Rh (rhodium metal) (space group No. 225), P randomly substituted for Rh, 2.9 per 100 lattice sites / DFT-PBEsol / root-mean-square displacement of atoms from their ideal lattice positions 0.07 angstrom / largest principal strain against the perfect crystal at equal volume (in any cell, uncertain by up to 2 points) 0.2 %
an isolated pair of neutral Ne and Pt atoms, lowest electronic state found, classical scattering by the repulsive part of the potential, by centre-of-mass energy / scalar-relativistic MP2 (remark: not checked against measurements) / diffusion cross section at 100 eV 3.40 Å² / diffusion cross section at 300 eV 2.09 Å² / diffusion cross section at 1000 eV 1.08 Å² / diffusion cross section at 3000 eV 0.539 Å²
reaction Ru(acac)(CO)2* → Ru(acac)(CO)* + CO* on Ru(10-15), acac: acetylacetonate / harmonic transition-state theory on rev-vdW-DF2 (remark: this method missed its lab check on barriers; the barrier may be too low, as DFT didn't follow the whole path) / log₁₀ of the forward rate constant k$_f$ (s⁻¹) at 200 °C 8.8 / log₁₀ of the forward rate constant k$_f$ (s⁻¹) at 300 °C 9.2 / log₁₀ of the forward rate constant k$_f$ (s⁻¹) at 400 °C 9.5 / log10 of the reverse rate constant in s⁻¹ at 300 °C, per site at unit coverages 4.7
dissociative electron attachment to gas-phase MoHCl$_2$ yielding MoHCl⁻ + Cl / B2GP-PLYP-D3(BJ)//ωB97X-D3(BJ) (remark: not checked against measurements) / E$_{th}$ (thermochemical, 0 K) 2.23 eV
bare RuAl(110), C atom (bonded to H and 2 C) of intact adsorbed aniline, coverage 1.00 per nm² / r2SCAN ΔSCF on r2SCAN+rVV10 geometries (remark: not checked against measurements) / work-function-corrected C 1s binding-energy shift (φ of the adsorbate-free surface added) relative to C bonded to H and 2 C in the free aniline molecule, with bonds of 1.39 and 1.40 Å to heavy atoms -0.77 eV / initial-state part of the C 1s shift (relative to C bonded to H and 2 C in gaseous aniline, 1.39 and 1.40 Å from its heavy neighbours, after adding the adsorbate-free surface's work function) 2.07 eV / final-state (screening) part of the C 1s shift (relative to C bonded to H and 2 C in gaseous aniline, 1.39 and 1.40 Å from its heavy neighbours, after adding the adsorbate-free surface's work function) -2.84 eV
gas-phase reaction Ru(EtCp)Me(CO)2 → Ru(EtCp)Me(CO) + CO / CCSD(T)//PBE0-D3(BJ) / bond dissociation enthalpy, ΔH_298 203.5 kJ mol⁻¹
zincblende gallium phosphide, Cr$_{\mathrm{i}}$ defect / DD-RSH-CAM (remark: a lower state may be missing; a less sure level; may be too deep; less sure for a partly filled d or f shell; this method missed its lab check) / E(1+/0) - E$_{VBM}$ 2.26 eV / E$_{CBM}$ - E(1+/0) 0.05 eV
zb-GaN:Si with Si on 12.5% of cation sites and compensating cation vacancies on 4.17%, stress-free, one quasi-random Ga40Si6N48 cell / HSE06 on r2SCAN+rVV10 geometries (remark: this method missed its lab check) / theoretical band gap E$_g$ (counting any defect levels) 2.50 eV
gas-phase dissociative electron attachment e⁻ + MgCp(NCO) → MgCp + NCO⁻ / B2GP-PLYP-D3(BJ)//ωB97X-D3(BJ) (remark: not checked against measurements) / E$_{th}$ (thermochemical, 0 K) 1.38 eV
gas-phase reaction Ru(acac)3 → Ru(acac)2(CH3) + CH3C(O)CHCO, acac: acetylacetonate / PBE0-D3(BJ) (remark: not checked against measurements) / heat of reaction, ΔH, at 298 K 232.5 kJ mol⁻¹ / entropy of reaction at 298 K and 1 bar 223 J/(mol K)
EtNH2 adsorbed on Si(100)-(2×1), with one H on each dimer atom, coverage 0.85 per nm², intact / r2SCAN+rVV10 / Bader charge on the adsorbate (net, positive for electron loss) 0.00 e / vacuum level shift ΔE$_{vac}$ due to adsorption -0.29 eV
Cl substituting for Al at the Σ3 (112)[1-10] symmetric tilt grain boundary in CsCl-type IrAl, one solute atom per 0.88 nm² / RPBE (remark: not checked against measurements) / lowest segregation energy, referenced to a substitutional site in bulk IrAl (negative values favour segregation) -0.99 eV